Al3 Ti1 (I4/mmm, tetragonal), Sb_Al center, lowest-energy inequivalent site, rich limits bounded by the elemental phases or spontaneous vacancy formation, competing compounds not considered by optB86b-vdW on r2SCAN geometries (remark: not checked against measurements) => heat of solution of bulk antimony at the Ti-rich limit -0.29 eV, heat of solution of bulk antimony at the Al-rich limit 0.25 eV
RuO2 (P42/mnm), He trapped at a vacancy of O, He next to 3 Ru and 1 O, including the vacancy's formation, He taken from He gas, removed O referred to the pure element by r2SCAN (remark: not checked against measurements; run without spin, though r2SCAN would give the crystal moments; it has a very soft mode at the vacancy, so its vibrations are rough) => solution energy E_sol including zero-point energy 4.72 eV
Mo3Al (Pm-3n), Sc on Mo's site, rich limits set by the pure elements or spontaneous vacancies, ignoring other compounds by r2SCAN (remark: not checked against measurements) => heat of solution of bulk scandium at the Mo-rich limit 0.52 eV, heat of solution of bulk scandium at the Al-rich limit 0.18 eV
Ti (P63/mmc), interstitial Ar, most stable site, Ar next to 6 Ti, Ar taken from Ar gas by r2SCAN (remark: not checked against measurements) => solution energy E_sol excluding zero-point energy 6.12 eV, solution energy E_sol including zero-point energy 6.17 eV